| Compound | Symmetry | System | Theory | Remark | Result |
|---|---|---|---|---|---|
| titanium sulfide TiS | P6_3/mmc | - | vdW-DF2 | - | density of states within about 0.2 eV of the Fermi level 0.869 states/eV per atom; mean Fermi velocity 2.384 10⁵ m/s |
| Cu2BaGeSe4 | I222 | - | rev-vdW-DF2 | - | lowest optical phonon at the zone centre (negative if imaginary) 32.69 cm⁻¹ |
| barium magnesium antimonide BaMgSb | I4/mmm | - | r²SCAN | - | density of states within about 0.2 eV of the Fermi level 0.164 states/eV per atom |
| alpha-cristobalite GeO2 | P41212 | +3% biaxial strain in the (110) plane, other dimensions held | r²SCAN | - | mean distance to the nearest neighbour 1.744 Å; shortest distance from Ge to its first shell of neighbours 1.744 Å; longest distance from Ge to its first shell of neighbours 1.747 Å |
| Si2CN4 | Aea2 | - | HSE06 | - | theoretical band gap 5.77 eV |
| Ag2ZnIn intermetallic | Cmmm | - | MACE-MPA-0 (machine-learned potential) | - | volume 18.7 Å³/atom |
| lanthanum osmium silicide LaOsSi3 | I4mm | - | PBEsol | - | lowest optical phonon at the zone centre (negative if imaginary) 121.6 cm⁻¹ |
| cesium gold iodide Cs3AuI2 | I4/mmm | - | HSE06 | - | lowest optical phonon at the zone centre (negative if imaginary) 16.83 cm⁻¹ |
| magnesium titanium selenide Mg2TiSe4 | Fd-3m | pressurized to 1.5 GPa | r²SCAN | without LO-TO splitting | highest zone-center phonon 338 cm-1 |
| LiTiRhPb | F-43m | +1% uniaxial strain along [001] | r²SCAN | - | energy relative to the unstrained cell 0.408 meV/atom; uniaxial stress, positive in tension 0.810 GPa |
| CaPdO3 | P63mc | - | r²SCAN | - | hole mass (harmonic mean over directions) 2.061 m_e |
| CrB-type AlZr | Cmcm | - | r²SCAN | - | density of states within about 0.2 eV of the Fermi level 0.612 states/eV per atom |
| full-Heusler SnCo2Sc | - | pressurized to 15 GPa | HISS | doubtful; without LO-TO splitting | highest zone-center phonon 311 cm-1 |
| GaAl3In2P4Sb2 | Cm | - | LDA | doubtful: it includes the strain energy of another functional's geometry | formation energy -0.26 eV/atom |
| PtAg3 intermetallic | Pm-3m | pressurized to 2 GPa | OFR2 | - | mean Fermi velocity 8.685 10⁵ m/s |
| aluminum selenide Al2Se3 | R-3 | - | PBEsol | without LO-TO splitting | highest zone-center phonon 393 cm-1 |